r²SCAN+rVV10 run on barium mercury selenide (BaHgSe2) (space group No. 26) finished: shear modulus G = 17 GPa, elastic modulus (E) = 45 GPa
r²SCAN+U run on Co5La6TeO18 (space group No. 14) finished: shear modulus G = 68 GPa, elastic modulus (E) = 176 GPa
r²SCAN run on Ta3Pt (space group Pm-3n) finished: shear modulus G = 109 GPa, elastic modulus (E) = 283 GPa
PBE run on Mg3B5C (space group P-62m) finished: shear modulus G = 137 GPa, elastic modulus (E) = 319 GPa
r²SCAN run on GdIr2B2 (space group I4/mmm) finished: shear modulus G = 110.8 GPa, elastic modulus (E) = 265 GPa
PBE run on intermetallic GdMgAg2 (space group No. 225) finished: shear modulus G = 11 GPa, elastic modulus (E) = 30 GPa
r²SCAN run on scandium tungsten cobalt boride (ScWCo2B2) (space group No. 31) finished: shear modulus G = 133.7 GPa, elastic modulus (E) = 340 GPa
r²SCAN run on bracewellite (chromium oxide hydroxide) finished: shear modulus G = 91 GPa, elastic modulus (E) = 225 GPa
r²SCAN run on intermetallic CaPdIn2 (space group No. 63) finished: shear modulus G = 30 GPa, elastic modulus (E) = 77 GPa
r²SCAN run on intermetallic MgTaIrPt (space group No. 8) finished: shear modulus G = 66 GPa, elastic modulus (E) = 173 GPa
PBE run on intermetallic Nb3Rh (space group No. 223) finished: shear modulus G = 88 GPa, elastic modulus (E) = 230 GPa
r²SCAN run on intermetallic LaNi2Zn (space group No. 166) finished: shear modulus G = 37 GPa, elastic modulus (E) = 98 GPa